{"formula": "interstitial O atom in the vicinity of the a-Al2O3/a-InGaZnO4 interface", "case": "0.5 Å deep in a-InGaZnO4 from interface 2, 1 O + 1 Zn bonded in charge state +2, 1 Al + 2 In + 1 Zn bonded in charge state -2", "xc": "HISS", "remark": "one site in one model; a metastable level in HSE06; the same calculation in HSE06 missed its lab check", "(+1/0) charge transition level above the VBM of amorphous InGaZnO4 [eV]": 2.18}
{"formula": "N replacing O near the amorphous SiO2/amorphous InGaZnO4 interface (structural model 2)", "case": "in the amorphous InGaZnO4, 3.5 Å away from interface 1", "xc": "r2SCAN", "remark": "one site in one model; a metastable level in HSE06; the glass itself may hold the carrier; includes a wider rearrangement of the stack; an unsure charge correction; the same calculation in HSE06 missed its lab check", "(+3/+1) charge transition level above the VBM of amorphous InGaZnO4 [eV]": 1.50}